Simulation summary

* hydroxylated rutile-type SnO2(110) with 4.7 μ1-OH and 4.7 μ2-OH per nm², reaction O-H* + HfCl4 → O-HfCl3* + HCl at a full inhibitor layer of (dimethylamino)trimethylsilane (bound by SiMe3(NMe2) + H* → SiC3H9* + C2H7N; 2.3 per nm²), 1.29 nm² surface unit cell: r2SCAN+rVV10 (remark: not checked against measurements; sensitive to the slab's thickness) E(separated products) − E(separated reactants) 0.22 eV
* Si0.5Ge0.5(100) with Si–Ge dimers each carrying OH on the Si and H on the Ge, the OH alternating sides along the row, reaction Ru(tmm)(CO)3 → Ru(tmm)(CO)2* + CO (Ru(tmm)(CO)3 = tricarbonyl(trimethylenemethane)ruthenium), 1.22 nm² surface unit cell: optB88-vdW//r2SCAN+rVV10 (remark: not checked against measurements; one random arrangement of the alloy) ΔE_r for forming the adsorbed products from the non-interacting reactants 0.47 eV, E(separated products) − E(separated reactants) 0.79 eV, product desorption energy 0.32 eV
* bare Cu(111) surface, reaction HfCl4 → HfCl3* + Cl* at a full inhibitor layer of FC6H4NH2 (bound by FC6H4NH2 → C6H5NF* + ½ H2; 5.4 per nm²), less one molecule per cell,, 1.48 nm² surface unit cell: r2SCAN+rVV10 (remark: not checked against measurements; the inhibitors move aside, over an unknown barrier) ΔE_r for forming the adsorbed products from the non-interacting reactants 0.18 eV
* amorphous MoO3 with 4.1 OH per nm² (a model of molybdenum's native oxide), reaction [C4H10O3P]* + Ru(tmm)(CO)3 → [C4H10O3P]Ru(tmm)(CO)2* + CO (Ru(tmm)(CO)3 = tricarbonyl(trimethylenemethane)ruthenium) at a full inhibitor layer of butylphosphonic acid (bound by BuPO3H2 + OH* → PC4H10O3* + H2O; 3.4 per nm²), 1.46 nm² cell: optB88-vdW//r2SCAN+rVV10 (remark: not checked against measurements; an unconfirmed saddle; one patch of a glass that a learned potential made) E_TS − E(separated reactants) 1.06 eV, ΔE‡ (from the adsorbed state) 1.77 eV
* amorphous HfO2 with 6.7 OH per nm², reaction GaCl3 → GaCl2* + Cl* at a full inhibitor layer of aniline (bound by aniline + OH* → C6H6N* + H2O; 4.2 per nm²), less one molecule per cell,, 1.19 nm² cell, gas at 10 Pa: transition-state theory on HSE06-D3(BJ)//r2SCAN+rVV10 (remark: not checked against measurements; one patch of a glass that a learned potential made; with estimated vibrations) log10 of the forward rate constant from the adsorbed state (s⁻¹) at 250 °C 8.3
* amorphous SiO2 film surface with an areal OH density of 4.1/nm², reaction C8H18O3P* + H2 → OctPO3H2 + H* at a full inhibitor layer of octylphosphonic acid (bound by OctPO3H2 + OH* → PC8H18O3* + H2O; 4.1 per nm²), in-plane cell area 1.45 nm², pressure of the gas 10 Pa: transition-state theory on HSE06-D3(BJ)//r2SCAN+rVV10 (remark: r2SCAN+rVV10 missed its lab check on layers' densities and losses; one patch of a glass that a learned potential made; the reference surface relaxed to a lower form; the slab has a lower form) Arrhenius activation energy of the reaction from the adsorbed state at 250 °C 1.57 eV, log10 of the forward rate constant from the adsorbed state (s⁻¹) at 250 °C -3.7, common logarithm of the rate coefficient for the reverse process (per second) at 250 °C 5.8, E_a for desorption of the gaseous product (Arrhenius, 250 °C) 1.33 eV, log10(k_des/s⁻¹) of the gaseous product at 250 °C 8.7, log10 of the probability of reaction per gas-surface collision at 250 °C -17.4
* Cu2O(100) with 5.6 bridging OH per nm² (a model of copper's native oxide), carrying the product of O-H* + MoO2(acac)2 → O-MoO2(acac)* + Hacac, H2 adsorbed, 1.43 nm² surface unit cell: transition-state theory on rev-vdW-DF2//r2SCAN+rVV10 (remark: not checked against measurements; the precursor's own reaction is doubtful) lg(k_des/s⁻¹), molecular desorption, T = 450 °C 13.2
* amorphous InGaZnO4 film surface with an areal OH density of 6.9/nm², reaction O-H* + Ru(PhEt)(Et-chd) → O-Ru(PhEt)(Et-chd·H)* (Ru(PhEt)(Et-chd) = (1-ethyl-1,4-cyclohexadiene)(ethylbenzene)ruthenium), 1.16 nm² surface unit cell: HSE06-D3(BJ)//r2SCAN+rVV10 (remark: not checked against measurements; one patch of a glass that a learned potential made; the slab has a lower form) ΔE_r for forming the adsorbed products from the non-interacting reactants -0.91 eV